PBEsol predicts that Al2SbAs [P-4m2] has an incompressibility of 62 GPa.